First-principles data

Ag3ScSr2 [P4/mmm, #123] was studied in r2SCAN+D3(BJ)+SOC, where its near-Fermi-level density of states (DOS, window half-width ≈ 0.2 eV) equals 0.736 states/eV per atom. GaAl3N2As2 [P3m1] was studied in DFT-r2SCAN, where its near-Fermi-level density of states (DOS, window half-width ≈ 0.2 eV) equals 0.070 states/eV per atom. Nb5Pd [Cmmm, #65] was studied in TM, where its near-Fermi-level density of states (DOS, window half-width ≈ 0.2 eV) equals 0.872 states/eV per atom. Within SG4, BMo2Sn [P6_3/mmc, #194] is found to have a near-Fermi-level density of states (DOS, window half-width ≈ 0.2 eV) of 0.664 states/eV per atom. SrTiSb [I4/mmm] (-0.5% biaxial strain in the (110) plane) was studied in DFT-PBEsol, where its near-Fermi-level density of states (DOS, window half-width ≈ 0.2 eV) equals 1.079 states/eV per atom, its strain-induced change in total energy equals 0.458 meV/atom and its average in-plane stress (tensile positive) equals -0.531 GPa. Ag2PdY3 [P-3m1, #164] was studied in DFT-r2SCAN, where its near-Fermi-level density of states (DOS, window half-width ≈ 0.2 eV) equals 0.617 states/eV per atom, its ħω_p (directional average) equals 4.793 eV, its Drude ħω_p (c-axis component) equals 4.575 eV, its directionally averaged resistivity–mean free path product equals 13.03 10⁻¹⁶ Ω m², its bulk resistivity × MFP, basal plane equals 12.61 10⁻¹⁶ Ω m² and its ρ × λ parallel to the c axis equals 13.96 10⁻¹⁶ Ω m². Ge3La2Ru4Zn [P-4m2, #115] was studied in DFT-PBEsol, where its near-Fermi-level density of states (DOS, window half-width ≈ 0.2 eV) equals 0.507 states/eV per atom. Within DFT-PBEsol, In5N4P [R3m] (-0.75% uniaxial strain along [0001]) is found to have a near-Fermi-level density of states (DOS, window half-width ≈ 0.2 eV) of 0.064 states/eV per atom, a strain-induced change in total energy of 0.549 meV/atom and a uniaxial stress σ (positive in tension) of -1.308 GPa. quaternary Heusler CoMnNiSn [F-43m, #216] (biaxially strained by +0.5% in the (001) plane) was studied in DFT-PBEsol, where its near-Fermi-level density of states (DOS, window half-width ≈ 0.2 eV) equals 0.869 states/eV per atom, its ⟨vF⟩ equals 3.226 10⁵ m/s, its spin polarisation near the Fermi level equals -45.03 %, its highest spin magnetic moment among all atomic sites equals 3.383 Bohr magnetons, its strain-induced change in total energy equals -0.156 meV/atom and its average in-plane stress (tensile positive) equals -0.143 GPa. AgNiSn [I4/mmm, #139] was studied in vdW-DF3-opt1, where its near-Fermi-level density of states (DOS, window half-width ≈ 0.2 eV) equals 0.642 states/eV per atom. Ir4NiSi2 [R-3m, #166] (biaxially strained by +4.5% in the (0001) plane) was studied in rev-vdW-DF2, where its near-Fermi-level density of states (DOS, window half-width ≈ 0.2 eV) equals 0.667 states/eV per atom. CaGa3Pd2 [P6/mmm, #191] was studied in WC, where its near-Fermi-level density of states (DOS, window half-width ≈ 0.2 eV) equals 0.482 states/eV per atom.